Computed values

r2SCAN gives 1/3[-1-123](11-22) slip in GaP (No. 186) (d = 1.23 Å between the atomic planes on either side of the cut) a magnitude of the slip vector of 7.412 Å.
r2SCAN gives 1/3[-12-10](10-10) slip in Cd (No. 194) a magnitude of the slip vector of 2.962 Å.
r2SCAN predicts that 1/6[11-2](111) slip in BeSe (No. 216) (cut through the narrowly spaced double layer, i.e. the glide set) has a magnitude of the slip vector of 2.108 Å.
r2SCAN gives 1/6[11-2](111) slip in Pd (No. 225) (2% biaxial compressive strain in the plane) a magnitude of the slip vector of 1.564 Å.
r2SCAN predicts that slip by [010] on (001) in NiSi (Pnma) (between atomic planes 0.93 Å apart, axes b < a < c) has a magnitude of the slip vector of 3.345 Å.
r2SCAN predicts that slip on (101) with slip vector [010] in TiGe2 (No. 70) (interplanar spacing at the slip plane 1.03 Å, lattice parameters b < a < c) has a magnitude of the slip vector of 5.033 Å.
r2SCAN predicts that 1/3[1-100](0001) slip in InN (No. 186) (glide-set plane, p-type with a carrier density of 2×10²⁰ cm^-3) has a magnitude of the slip vector of 2.048 Å.
r2SCAN predicts that 1/2[1-11](110) slip in NiAl (No. 221) (3% out-of-plane compression, with work against the resulting constant stress counted in the energy) has a magnitude of the slip vector of 2.480 Å.
r2SCAN predicts that slip by 1/2[1-10] on (111) in AlAs (F-43m) (in the shuffle set, with 10×10²⁰ free holes per cm³) has a magnitude of the slip vector of 4.016 Å.
r2SCAN gives 1/2[1-11](110) slip in Ta (No. 229) (3% out-of-plane compression, with work against the resulting constant stress counted in the energy) a magnitude of the slip vector of 2.862 Å.
r2SCAN predicts that slip on (100) with slip vector [001] in CuZn (No. 221) has a magnitude of the slip vector of 2.918 Å.
r2SCAN gives slip by [0001] on (11-20) in HfB2 (P6/mmm) (between atomic planes 1.57 Å apart) a magnitude of the slip vector of 3.480 Å.
r2SCAN gives slip by 1/2[110] on (001) in Ru (Fm-3m) a magnitude of the slip vector of 2.677 Å.
r2SCAN gives 1/3[-12-10](10-10) slip in GaN (No. 186) (cut between planes with d = 1.84 Å, electron carrier density 10×10²⁰ cm⁻³) a magnitude of the slip vector of 3.184 Å.
r2SCAN gives 1/2[1-10](111) slip in InP (No. 216) (shuffle set, p = 10×10²⁰ cm⁻³) a magnitude of the slip vector of 4.177 Å.
r2SCAN gives 1/2[1-10](110) slip in HfC (No. 225) a magnitude of the slip vector of 3.282 Å.